Simulation summary

Formula	Case	Theory	Hydrogen–tantalum bond distance in the defect center [Å]	net integrated spin magnetization [μ_B]
baddeleyite-type HfO2	substitutional tantalum on the hafnium site adjacent to a hydrogen interstitial defect (Ta_Hf–H_i), charge state -1, C1 symmetry	DFT-r2SCAN	1.792	1